First-principles data

rev-vdW-DF2 predicts that the reaction Ni(EtCp)2(g) + 2 SiH3CH3(g) → NiSi2(s) + 2 cyclo[C(CHCH3)CHCHCHCH](g) + 3 H2(g) + 2 CH4(g) (remark: this method missed its lab check, putting depositions too far uphill) has an electronic reaction energy ΔE_r of -0.49 eV, a Gibbs reaction energy at 200 °C, all gases at 1 bar each of -3.03 eV, a Gibbs reaction energy at 300 °C, all gases at 1 bar each of -3.50 eV and a Gibbs reaction energy at 400 °C, all gases at 1 bar each of -3.98 eV.
r²SCAN on HSE06 geometries predicts that N substituting for O next to N substituting for O in ZrHfO4 (Pc, monoclinic) (polar orthorhombic phase, Hf and Zr in alternate (001) planes, charge -1, spin 1/2, on the O site with 2 Hf and 1 Zr at a mean 2.11 Å and the O site with 2 Hf and 2 Zr at a mean 2.19 Å, about C1 symmetry, nucleus: O with 2 Zr at 2.14 to 2.26 Å and 2 Hf at 2.15 to 2.25 Å, 2.79 Å from the atom with the most spin) (remark: this charge is never the stable one; in a test radical the isotropic part was over 25% off the all-electron value) has a ¹⁷O isotropic hyperfine coupling constant of -12.5 MHz and a uniaxial hyperfine constant b of the oxygen-17 nucleus (A∥ = a + 2b) of -4.52 MHz.
r²SCAN ΔSCF on r²SCAN+rVV10 geometries gives a W atom (bonded to 4 N, and to Ru of the surface) of intact adsorbed W(NtBu)2(NMe2)2 on uncovered (0001) face of ruthenium (surface concentration Γ = 0.63 nm⁻²) (remark: its lab check passed, but had no case like this; partly dissociated, with a bond stretched by over 18%; its calibration, in a metal, may not carry over; at best metastable, as a reacted form is lower; less sure for a transition metal in a compound) a BE(W 4f7/2) relative to the Fermi edge with single-line experimental calibration of 32.30 eV.
HSE06 gives Mo on In's site next to interstitial F in bixbyite In2O3 (Ia-3) (charge 0, spin 1, on the In site with 6 O at a mean 2.19 Å, about C1 symmetry, nucleus: Mo with 6 O at 1.96 to 2.17 Å and 1 F at 2.07 Å, part of the defect and with the most spin) (remark: not checked against measurements) a ⁹⁵Mo quadrupolar coupling constant C_Q of -5.80 MHz and a quadrupole asymmetry parameter of 0.76.
binary-encounter-Bethe (BEB) theory on Hartree-Fock orbitals with an ωB97M-V threshold predicts that gaseous Sc(NH2) (name: amidoscandium) (remark: not checked against measurements; its ionization threshold is unsure) has a total electron-impact ionization cross section at 8 eV of 1.34 Å², a total electron-impact ionization cross section at 10 eV of 2.51 Å², a total electron-impact ionization cross section at 12 eV of 3.52 Å², a total electron-impact ionization cross section at 15 eV of 4.73 Å² and a total electron-impact ionization cross section at 20 eV of 6.24 Å².
DD-PBE0 on HSE06 geometries predicts that Cd substituting for Ga in beta-Ga2O3 (C2/m, monoclinic) (charge +1, spin 1, on the Ga site with 6 O at a mean 2.00 Å, about Cs symmetry, nucleus: Cd with 6 O at 2.06 to 2.20 Å, part of the defect, 2.17 Å from the atom with the most spin) (remark: the isotropic part lacks core polarization) has an A_iso(¹¹¹Cd) of 526 MHz and an anisotropic ¹¹¹Cd hyperfine coupling constant b (A∥ = a + 2b) of 9.48 MHz.
HSE06 predicts that N on P's site next to Si on Ga's site in zinc-blende GaP (F-43m) (charge 0, spin 1/2, about Cs symmetry, nucleus: Ga with 1 N at 2.14 Å and 3 P at 2.39 to 2.40 Å, 3.32 Å from the atom with the most spin, mean of 2 alike) (remark: probably depends on the cell's size; the isotropic part lacks core polarization) has a ⁶⁹Ga A-tensor eigenvalue of least magnitude of 504 MHz, a ⁶⁹Ga principal hyperfine coupling constant (second largest in magnitude) of 505 MHz and a principal value of A(⁶⁹Ga) with the greatest magnitude of 536 MHz.
HSE06 predicts that N_O-H complex near the a-Al2O3/a-InGaZnO4 interface (within non-crystalline InGaZnO4, 0.6 Å from interface no. 2) (remark: one site in one model; the passivant doesn't stay bonded at the defect) has a net spin moment of the cell at charge +6 of 0.00 μ_B.
RPBE on rescaled r²SCAN geometries predicts that the bound Cl–vacancy pair, with the vacancy on the Ti site, in TiC (Fm-3m, cubic) (Cl coordinated by 5 Ti and 6 C, host C displaced from the lattice sites) (remark: not checked against measurements; the lowest interstitial has a host atom off its site, which may take a high barrier to reach; the lone vacancy reconstructs, with host C displaced off the lattice sites) has an interstitial Cl–vacancy binding energy without zero-point correction (positive = attractive) of 3.63 eV and a Cl–vacancy binding energy (relative to interstitial Cl, positive for attraction, with r2SCAN ZPE correction) of 3.63 eV.
HSE06-D3(BJ)//r²SCAN+rVV10 gives the ligand transfer F* + AlCl(CH3)2 → CH3* + AlFCl(CH3), which hands CH3 to a top Sc atom (originally bonded to 6 F) on six-coordinated surface site of ScF3(100) (1.62 nm² slab cell) (remark: r2SCAN+rVV10 missed its lab check on barriers; a higher saddle may lie on the way) an energy barrier from the start of the reaction path of 0.70 eV, a transition state energy with respect to the separated reactants of -1.53 eV and a reverse barrier (from the adsorbed state) of 0.63 eV.
LC-ωPBE-D3(BJ)/SMD//B3LYP-D4 predicts that HO2⁻ oxidation of the Si-Si bond in SiH3-SiH3, a cluster model of silicon, in water (stepwise oxidation mechanism, 4 additional explicit waters, etchant concentration 1 mol/L) (remark: this method missed its lab check; the change with temperature is unreliable) has a per-bond log10 TST rate (rate in s⁻¹) for 1 M etchant at T = 80 °C of -1.3.
transition-state theory on PBEsol with r²SCAN+rVV10's prefactor predicts that a single Ta adatom on Cu(111) under 1.5% of biaxial compression (remark: not checked against measurements; only a scale, as the barrier is under 3 kT) has a single-path hopping rate in the most favorable direction at 25 °C of 2.3e+11 s⁻¹, a single-path hopping rate in the most favorable direction at 100 °C of 3.4e+11 s⁻¹, a single-path hopping rate in the most favorable direction at 250 °C of 5.3e+11 s⁻¹ and a single-path hopping rate in the most favorable direction at 400 °C of 6.8e+11 s⁻¹.